Simulation summary

As replacing Hf in monoclinic HfO₂ (defect charge of +1) was studied in hybrid DFT (HSE06), where its distance between As and its nearest O neighbour equals 1.81 Å, its As–O stretching force constant for the nearest O atom equals 9.5 eV/Å², its separation of arsenic from its 2nd nearest neighbouring oxygen atom equals 1.82 Å, its bond-stretching force constant between arsenic and its 2nd closest oxygen atom equals 7.9 eV/Å², its distance between As and its 3rd closest O neighbor equals 1.85 Å and its As–O stretching force constant for the 3rd nearest O atom equals 7.7 eV/Å².